| Formula | Case | Theory | Remark | Result |
|---|---|---|---|---|
| reaction TiCpCl3* → TiCl3* + (Cp)* on Si/Ti-terminated C54-TiSi2(131) (axes a < b < c) | - | optB88-vdW//rev-vdW-DF2 | the same calculation in rev-vdW-DF2 missed its lab check; it probably has a faster way to split; DFT didn't follow the whole path | ETS − EIS, with the adsorbed reactant as initial state 1.12 eV; Ea,app (from the gas-phase reactant) -1.74 eV |
| reaction CCC* → C2* + C* on Al/Cu-terminated θ-CuAl2(101) | - | r2SCAN+rVV10//rev-vdW-DF2 | the same calculation in rev-vdW-DF2 missed its lab check; the surface itself rearranges | ETS − EIS, with the adsorbed reactant as initial state 1.56 eV |
| the reaction CH3CH2OH* → CH3CH2O* + H* on Mo(110) precovered with 2.7 CH2CHCH2 per nm² | 1.12 nm² cell | RPBE//rev-vdW-DF2 | the reactant is unbound in this method, so this means little | ETS − EIS, with the adsorbed reactant as initial state 0.32 eV |
| SiH3CH3* → SiH2CH3* + H* step on Si-terminated CoSi2(111) at a CO precoverage of 3.6 nm⁻² | A = 1.12 nm² | optB88-vdW//rev-vdW-DF2 | the same calculation in rev-vdW-DF2 missed its lab check on clean surfaces' barriers | ETS − EIS, with the adsorbed reactant as initial state 0.69 eV; Ea,rev (from separately adsorbed products) 1.02 eV; transition-state destabilisation relative to the clean surface, both energies referenced to the gas (positive = less stable) 0.08 eV |
| elementary step CHCHC* → CHC* + CH* over Al/Cu-terminated η2-CuAl(001) with lattice axes ordered b < c < a | - | rev-vdW-DF2 | this method missed its lab check; the surface itself rearranges; a much lower path may exist | ETS − EIS, with the adsorbed reactant as initial state 1.60 eV |
| the reaction Al(CH3)2F* → Al(CH3)F* + CH3* on Al-terminated Ni2Al3(10-11) | - | r2SCAN+rVV10//rev-vdW-DF2 | the same calculation in rev-vdW-DF2 missed its lab check | ETS − EIS, with the adsorbed reactant as initial state 0.19 eV; Ea,app (from the gas-phase reactant) -1.67 eV |
| surface reaction HCHO(ads) → HCO(ads) + H(ads) on Ir(111) precovered with 1.9 ethylcyclopentadienyl groups per nm² | A = 1.61 nm² | r2SCAN+rVV10//rev-vdW-DF2 | the same calculation in rev-vdW-DF2 missed its lab check on clean surfaces' barriers; the saddle is mainly another motion than the bond's breaking | ETS − EIS, with the adsorbed reactant as initial state 0.13 eV; Ea,rev (from separately adsorbed products) 0.59 eV |
| reaction Ru(Me-amd)2(CO)2* → Ru(Me-amd)(CO)2* + Me-amd* on Ru(10-15) precovered with 5.9 CH3 per nm² | 1.69 nm² cell, Me-amd: N,N'-dimethylacetamidinate | optB88-vdW//rev-vdW-DF2 | the same calculation in rev-vdW-DF2 missed its lab check on clean surfaces' barriers; the layer rearranges into a higher form than its reference, and a lower one may exist; the search may have missed a lower arrangement of the layer | ETS − EIS, with the adsorbed reactant as initial state 0.13 eV; Ea,app (from the gas-phase reactant) -1.97 eV; transition-state destabilisation relative to the clean surface, both energies referenced to the gas (positive = less stable) 3.50 eV |